Computed values

DFT-r2SCAN predicts that fcc Ir Σ9 (221)[1-10] symmetrical tilt grain boundary with Ta impurity (substituting for Ir 2.4 Å from the boundary plane, one solute atom per 0.89 nm²) (remark: this method missed its lab check) has an energy of the segregated solute minus that of the solute on a substitutional site in bulk Ir of 0.24 eV. DFT-r2SCAN gives wurtzite GaN alloyed with Zn and Ge at 25% and 25% of the cation sites, respectively (stress-free, one quasi-random Ga24Zn12Ge12N48 cell) (remark: the same calculation in r2SCAN+rVV10 missed its lab check) an ordinary component of the high-frequency dielectric tensor, E ⊥ c of 5.76 and an ε∞ (E ∥ c) of 5.96. r2SCAN+rVV10 predicts that P21/c-phase ZrO2 with 3.12% of the cation sites taken by Y and 1.56% of the anion sites taken by Cl (stress-free, one quasi-random Zr31YO63Cl cell) (remark: not checked against measurements) has a total energy difference with respect to the polar Pca2_1 polymorph of -38.7 meV per formula unit. rev-vdW-DF2 gives an ordered monolayer of the alkene C13H27N (Si-H* + R-CH=CH2 → Si-CH2CH2R*, R = 11-aminoundecyl) on H-terminated Si(111) (one H per surface Si atom) (3.91 molecules per nm², 2 per cell) (remark: this kind of calculation missed its lab check; such changes were mostly too negative) a change in work function after coating, taken as the vacuum-level step with band bending neglected of -1.52 eV. TASK predicts that interstitial O near the interface of amorphous HfO2 on amorphous In3GaZn2O8 (5.1 Å into the amorphous HfO2 from interface 1, bonded to 2 Hf + 1 O at charge 0, bonded to 3 Hf at charge -2) (remark: one site in one model; a metastable level in HSE06; includes a wider rearrangement of the stack; the same calculation in HSE06 missed its lab check) has a 0/-1 CTL referenced to the VBM of amorphous In3GaZn2O8 of 0.23 eV and a -1/-2 CTL referenced to the VBM of amorphous In3GaZn2O8 of 0.27 eV. r2SCAN+rVV10//rev-vdW-DF2 gives the reaction MoCp2Cl2* + O* → MoCpCl2* + cyclo[CH(O)CHCHCHCH]* on Mo(110) precovered with 9.1 O per nm² (1.75 nm² cell) (remark: the same calculation in rev-vdW-DF2 missed its lab check on clean surfaces' barriers; the barrier may be far too high, as the path may not begin at the reactant's lowest pose; the clean surface was searched harder than the layer; only an estimate, as no saddle converged; it binds differently on the clean surface; the clean surface's cell may differ in width; the clean surface's value is doubtful) a transition-state energy relative to that on the clean surface, both referenced to the gas phase of 1.36 eV. PBE0-D3(BJ)/SMD//B3LYP-D4 predicts that the aqueous cleavage of the Si-N bond of SiF2-NH in the ring SiF2NH(SiH2NH)3 (a cluster model of silicon nitride) by HF (3 further explicit waters, etchant at 1 mol/L, associative path) (remark: this method missed its lab check; ωB97M-V's Si-N barriers are far below those from measured etch rates) has an overall free-energy barrier ΔG‡ (25 °C, largest climb from the reactants or any earlier minimum) of 36.2 kJ/mol and a log10 of the pseudo-first-order Eyring rate constant per bond in s⁻¹ at 25 °C and 1 mol/L etchant of 6.5. DD-RSH-CAM gives a Re substitutional on C in CN4Si2 (space group Aea2) a d_NN(Re–N) at q = +3 of 1.67 Å, a distance of the Re atom from the lattice site, charge +3 of 2.06 Å, a d_NN(Re–N) at q = +2 of 1.68 Å, a distance of the Re atom from the lattice site, charge +2 of 1.06 Å, a d_NN(Re–N) at q = +1 of 1.69 Å and a distance of the Re atom from the lattice site, charge +1 of 1.07 Å. DFT-HSE06 gives a Si dangling bond (backed by two O and one Si) near the interface of SiO2 on Si0.75Ge0.25(110) strained to Si (1.4 Å into the amorphous SiO2 from interface 1, total charge 0, reaction: Si-H + HCl → Si-Cl + H2) (remark: one path at one site in one model; not checked against measurements) an E_a (forward) of 1.33 eV. HISS predicts that Ir on Zn's site in wurtzite ZnO (space group P63mc) (net spin 2 μB at charge +1 and 3 μB at charge 0) (remark: a lower electronic state was found; such values missed their lab check) has a vertical optical ionization energy, electron to the conduction band, initial charge state 0 of 2.39 eV and a vertical transition energy for radiative hole capture, initial charge state 0 of 1.07 eV. HSE06-D3(BJ)//r2SCAN+rVV10 predicts that the ligand transfer F* + SiCl4 → Cl* + SiFCl3, which hands Cl to a top In atom (originally bonded to 6 F; already with 1 Cl in place of as many F) on InF3 surface with (01-12) orientation (1.17 nm² cell) (remark: not checked against measurements; other bonds change too; the product has a lower form) has a reaction energy from the separated reactants to the separated products of 0.00 eV and a desorption energy of the volatile product of 0.88 eV. r2SCAN on r2SCAN+rVV10 geometries gives a surface Ta atom (bonded to 2 H and 10 Ta, and to C of the adsorbate; 0.1 Å above the adsorbate-free surface's top heavy atom) beside reacted GaEt3 (split into C2H5Ga (on Ta), C2H5 (on Ta), C2H4 (on Ta) and H (on Ta)) on bare Ta(110) (coverage 0.81 per nm²) (remark: other products may be lower) a ground-state Bader charge of Ta of 0.46 e and a Ta Bader charge (core-hole state, incl. hole charge) of -0.26 e. rev-vdW-DF2 on r2SCAN+rVV10 geometries gives one Ar atom in a-GeSe (remark: not checked against measurements; a learned potential made the glass; in some cells the top is approximate, as no saddle converged, or what the saddle joins is unconfirmed, or the barrier is only a lower bound for its path, or a lower path may be missing) a median of E_TS − E_gas for permeation over 5 cells (TS: highest point of the easiest path through the glass, gas: free-gas reference state) of 1.42 eV and a median percolation barrier for diffusion through 5 glass cells, each measured from its deepest site of 1.35 eV. r2SCAN + Landauer transport gives Ta at the Σ9 symmetric tilt GB in fcc Rh with boundary plane (221) and tilt axis [1-10] (substituting for Rh, 2.31 solute atoms per nm²) (remark: this method missed its lab check on pure metals' clean boundaries; may not be converged) an additional specific resistance due to the solute of 0.113 fΩ m², an area-specific resistance of 0.517 fΩ m², an average reflection probability R of 53.9 % and a G/A (Landauer) of 1.042 ×10¹⁵ S/m². DFT-r2SCAN predicts that a Ga atom (bonded to 5 O; 3.55 Å from the defect) at interstitial H (charge -1; as H on metal; nearest metals Zn at 1.6 Å, In at 2.2 Å, Zn at 2.6 Å, Ga at 2.7 Å and Ga at 3.1 Å) in amorphous In-Ga-Zn oxide (In:Ga:Zn = 1:3:6) (remark: not checked against measurements; a learned potential made the glass; usually not the lowest form at this charge; includes a lasting rearrangement of the glass; without the cell's charged background, about 0.2 eV higher per unit of positive charge; with the core hole its sign may differ) has a Ga 1s BE shift (initial state only) vs. mean Ga BE of the defect-free film of -0.04 eV and an initial-state ΔBE(Ga 1s) vs. the same atom without the defect of 0.03 eV. HSE06 on r2SCAN geometries gives an O atom (bonded to 1 In and 3 Zn; 3.19 Å from the defect) at interstitial H (charge -1; as H on metal; nearest metals Zn at 1.6 Å, In at 2.0 Å, In at 3.3 Å, In at 3.3 Å and Zn at 3.4 Å) in amorphous phase of In-Ga-Zn-O with 5:1:6 cation stoichiometry (remark: such values missed their lab check; a learned potential made the glass; usually not the lowest form at this charge; the sign means little, as η is near 1) a ¹⁷O QCC (C_Q) of 1.90 MHz.